Computed values

| compound | case | theory | remark | result |
|---|---|---|---|---|
| a-HfO₂ with a surface OH coverage of 6.7 per nm² | reaction O-H* + HfCl4 → O-HfCl3* + HCl at a full inhibitor layer of pivalic acid (bound by tBuCOOH + OH* → C5H9O2* + H2O; 3.3 per nm²), 1.19 nm² surface unit cell | rev-vdW-DF2//r²SCAN+rVV10 | not checked against measurements; one patch of a glass that a learned potential made; the inhibitors move aside, over an unknown barrier | adsorbed-product state energy with respect to the isolated reactants -0.65 eV; overall energy change of reaction from isolated reactants to isolated products 0.02 eV |
| clean TiN (100) facet | reaction Ru(tmm)(CO)3 → Ru(tmm)(CO)2* + CO* (Ru(tmm)(CO)3 = tricarbonyl(trimethylenemethane)ruthenium) at a full inhibitor layer of 1-octanethiol (bound by OctSH → C8H17S* + ½ H2; 5.6 per nm²), less one molecule per cell,, 1.78 nm² surface unit cell | r²SCAN+rVV10 | not checked against measurements; the reference layer relaxed to a lower form | adsorbed-product state energy with respect to the isolated reactants 1.59 eV |